DFT results

With PBEsol on HSE06 geometries, we obtain for P_Si–P_Si in sinoite (disilicon dinitride oxide) (charge +1, spin 1/2, about C1 symmetry, nucleus: P with 1 O at 1.50 Å and 3 N at 1.66 Å, part of the defect, 3.44 Å from the atom with the most spin) (remark: this charge is never the stable one) a net spin on the atom (in its Voronoi cell) of 0.017 electrons.
With DD-PBE0 on HSE06 geometries, we obtain for F_O–Y_Hf in m-hafnium oxide (charge -1, spin 1/2, on the O site with 3 Hf at a mean 2.08 Å, about C1 symmetry, nucleus: Hf with 7 O at 2.05 to 2.24 Å, 3.37 Å from the atom with the most spin) a net spin on the atom (in its Voronoi cell) of 0.029 electrons.
With r²SCAN on HSE06 geometries, we obtain for the point defect Ca_Si in 4H-silicon carbide (4H polytype, charge 0, spin 1, on the quasi-cubic site of Si, about Cs symmetry, nucleus: Si with 4 C at 1.85 to 1.88 Å, 1.85 Å from the atom with the most spin, mean of 2 alike) a net spin on the atom (in its Voronoi cell) of -0.002 electrons.
Calculations on La on Zr's site next to Y on Zr's site in HfZrO4 (Pc) (polar orthorhombic phase, Hf and Zr in alternate (001) planes, charge -1, spin 1/2, about C1 symmetry, nucleus: Hf with 7 O at 2.03 to 2.26 Å, 2.06 Å from the atom with the most spin) with DD-PBE0 on HSE06 geometries (remark: this charge is never the stable one) yield a net spin on the atom (in its Voronoi cell) of -0.012 electrons.
Calculations on the point defect Hg_Al in α-alumina (R-3c, #167) (charge 0, spin 1/2, about C1 symmetry, nucleus: Hg with 6 O at 2.05 to 2.31 Å, part of the defect, 2.2 Å from the atom with the most spin) with DD-PBE0 on HSE06 geometries yield a net spin on the atom (in its Voronoi cell) of 0.251 electrons.
Calculations on Mn on Hf's site in HfSiO4 (I41/amd) (charge -1, spin 2, about C2v symmetry, nucleus: Mn with 6 O at 1.97 to 2.22 Å, part of the defect and with the most spin) with DD-PBE0 on HSE06 geometries yield a net spin on the atom (in its Voronoi cell) of 3.834 electrons.
With r²SCAN on HSE06 geometries, we obtain for the point defect Y_C in C (carbon) (Fd-3m, #227) (charge 0, spin 1/2, about Cs symmetry, nucleus: Y with 12 C at 1.94 to 2.65 Å, part of the defect, 1.94 Å from the atom with the most spin) a net spin on the atom (in its Voronoi cell) of 0.118 electrons.
Calculations on C_Ge–Va_Ge in alpha-germanium (at the measured lattice, charge -1, spin 1/2, about Cs symmetry, nucleus: Ge with 4 Ge at 2.44 to 2.48 Å, 3.55 Å from the atom with the most spin, mean of 2 alike) with r²SCAN on HSE06 geometries (remark: sensitive to the k-mesh) yield a net spin on the atom (in its Voronoi cell) of 0.043 electrons.
Calculations on F_O–La_Zr in ZrSiO₄ (zirconium silicate) (I4₁/amd, #141) (charge -1, spin 1/2, about Cs symmetry, nucleus: F with 1 Si at 1.65 Å, 1 Zr at 2.38 Å and 1 La at 2.54 Å, part of the defect, 2.38 Å from the atom with the most spin) with HSE06 hybrid DFT (remark: this charge is never the stable one) yield a net spin on the atom (in its Voronoi cell) of 0.034 electrons and a net p spin on the atom (in its PAW sphere) of 0.003 electrons.
With HSE06 hybrid DFT, we obtain for Pt_Si–S_Si in diamond cubic silicon (charge -1, spin 1/2, about Cs symmetry, nucleus: Pt with 4 Si at 2.35 to 2.79 Å and 1 S at 2.40 Å, part of the defect and with the most spin) (remark: this charge is never the stable one) a net spin on the atom (in its Voronoi cell) of 0.242 electrons, a net s spin on the atom (in its PAW sphere) of -0.001 electrons, a net p spin on the atom (in its PAW sphere) of 0.026 electrons and a net d spin on the atom (in its PAW sphere) of 0.074 electrons.
With DD-PBE0 on HSE06 geometries, we obtain for the point defect Ag_Si in zinc-blende Si₀.₅Ge₀.₅ (an ordered alloy, charge 0, spin 1/2, about Cs symmetry, nucleus: Si with 4 Ge at 2.37 to 2.41 Å, 2.37 Å from the atom with the most spin, mean of 2 alike) (remark: not the lowest state that a search found; not HSE06's ground state; may be spin-contaminated; sensitive to the k-mesh) a net spin on the atom (in its Voronoi cell) of 0.037 electrons.
With PBEsol on HSE06 geometries, we obtain for N on P's site next to a vacancy of Ga in zinc-blende GaP (F-43m) (charge -1, spin 1, about C3v symmetry, nucleus: Ga with 4 P at 2.34 to 2.37 Å, 2.34 Å from the atom with the most spin, mean of 3 alike) a net spin on the atom (in its Voronoi cell) of 0.009 electrons.
With r²SCAN on HSE06 geometries, we obtain for N_O–N_O in rutile germanium dioxide (P4₂/mnm, #136) (charge +1, spin 1/2, about C1 symmetry, nucleus: Ge with 5 O at 1.84 to 1.93 Å and 1 N at 1.93 Å, 1.93 Å from the atom with the most spin) (remark: this charge is never the stable one) a net spin on the atom (in its Voronoi cell) of -0.006 electrons.
Calculations on Ti_Zr–Oᵢ in baddeleyite (zirconia) (charge -1, spin 1/2, about C1 symmetry, nucleus: Zr with 7 O at 2.06 to 2.28 Å, 3.2 Å from the atom with the most spin) with DD-PBE0 on HSE06 geometries (remark: this charge is never the stable one) yield a net spin on the atom (in its Voronoi cell) of -0.006 electrons.
With HSE06 hybrid DFT, we obtain for the point defect Pt_Ga in hexagonal gallium nitride (charge -1, spin 1, about C3v symmetry, nucleus: Ga with 4 N at 1.93 to 1.95 Å, 6.38 Å from the atom with the most spin, mean of 6 alike) a net spin on the atom (in its Voronoi cell) of 0.001 electrons and a net p spin on the atom (in its PAW sphere) of 0.001 electrons.
Calculations on Mg_Ga–Hᵢ in zinc-blende gallium arsenide (charge -1, spin 1/2, about Cs symmetry, nucleus: Ga with 4 As at 2.44 to 2.46 Å, 7.95 Å from the atom with the most spin) with PBEsol on HSE06 geometries (remark: this charge is never the stable one; not fully relaxed) yield a net spin on the atom (in its Voronoi cell) of 0.030 electrons.